| Compound | Space group | System | Theory | Remark | E_form [eV] |
|---|---|---|---|---|---|
| CSi3Sn | #160 | neutral Si-site vacancy (site 6 of 6), 40-atom supercell, elemental reference states | GGA-PBEsol | - | -1.1 |
| Al3GeIrSnY3 | #143 | neutral Y-site vacancy, 27-atom supercell, elemental reference states | MACE-MPA-0 (machine-learned potential) | - | 2.9 |
| InRh5Sc4 | #123 | neutral Sc-on-Rh antisite defect (next to 8 Sc), 40-atom supercell, elemental reference states | SevenNet-l3i5 (machine-learned potential) | - | 2.5 |
| MoNb2Se8W | #187 | neutral W-on-Nb antisite defect, 36-atom supercell, elemental reference states | r2SCAN+D3(BJ) | - | 1.1 |
| Ga2AlAs3 | R3 | neutral As vacancy (site 3 of 4), 48-atom cell, from the pure elements | r²SCAN | - | 3.9 |
| BaLa2Zn3 | P4/mmm | neutral Zn-on-La antisite, 24-atom cell, from the pure elements | GGA-PBEsol | - | 0.9 |
| BaO6OsTe | #149 | neutral Li at an interstitial site, 27-atom supercell, elemental reference states | GGA-PBEsol | - | -1.9 |
| In3N8Sc5 | #42 | neutral Sc-site vacancy (site 4 of 4), 32-atom supercell, elemental reference states | PET-OMat-S (machine-learned potential) | - | 8.6 |
| SV | #187 | neutral B at an interstitial site, in the sulfur-rich limit, using a cell of 36 atoms | r²SCAN | - | 4.1 |
| GeHf2O8Ti | #10 | neutral F at an interstitial site, 24-atom supercell, elemental reference states | HSE | doubtful: it includes the strain energy of another functional's geometry | 2.1 |
| CoFe6Ni4Pt | #8 | neutral Pt-on-Ni antisite defect (site 3 of 4), 36-atom supercell, elemental reference states | HSE | doubtful: it includes the strain energy of another functional's geometry | -0.7 |
| Ge4SiSn7 | #156 | neutral interstitial Ge, 36-atom supercell, elemental reference states | r²SCAN | - | 2.7 |